Simulation summary

formula, space group, case, method, remark, kinematic threshold energy E_th of incident H ions for any lasting lattice damage [eV], kinematic threshold energy E_th of incident He ions for any lasting lattice damage [eV], kinematic threshold energy E_th of incident B ions for any lasting lattice damage [eV], kinematic threshold energy E_th of incident F ions for any lasting lattice damage [eV], kinematic threshold energy E_th of incident Ar ions for any lasting lattice damage [eV], kinematic threshold energy E_th of incident As ions for any lasting lattice damage [eV]
AlAs, F-43m, "PKA on the Al sublattice, 144-atom cell, T = 0 K, struck atom bound to 4 As atoms, initial momentum tilted about 3° from [110] and 38° from the direction of a bonding partner, Al atom 4.0 Å forward along the recoil axis at a lateral offset of 0.2 Å", r²SCAN molecular dynamics, not checked against measurements; from the kinematics of one head-on collision with a free atom, 82.1, 25.3, 14.0, 11.8, 11.8, 14.6
GaN, P6_3mc, "PKA on the N sublattice, wurtzite-type, 192-atom supercell at 0 K, recoil atom 4-fold coordinated by Ga, launched along [-0.79 -0.21 1 -0.34], 40° from head-on with a bonding partner, Ga atom 1.5 Å along the launch line and 1.2 Å off it", r²SCAN molecular dynamics, not checked against measurements; a lower window of damage may have been missed; from the kinematics of one head-on collision with a free atom, 164, 59.3, 41.7, 42.0, 53.3, 77.2
GaP, F-43m, "PKA on the Ga sublattice, PKA coordinated by 4 P, 144-atom supercell, 0 K, recoil direction [-1 0.15 0.55], 46° from the direction to a bonded neighbor, impact parameter 1.1 Å with the P atom 4.4 Å ahead", r²SCAN molecular dynamics, "not checked against measurements; may depend on the cell's size, as an interstitial ended nearer an image of its vacancy; from the kinematics of one head-on collision with a free atom", 463, 127, 55.9, 38.6, 28.1, 26.0
MoS2, -, "recoiling Mo atom, 2H polytype, bonded to 6 S, 150-atom cell at 0 K, at r2SCAN+rVV10's lattice, kicked along [-1 0.52 0.48 0.11], 36° from pointing at a bonded neighbour, on a line that passes 0.9 Å from the Mo atom 3.0 Å ahead", r²SCAN molecular dynamics, not checked against measurements; from the kinematics of one head-on collision with a free atom, 756, 202, 85.4, 56.4, 37.5, 31.6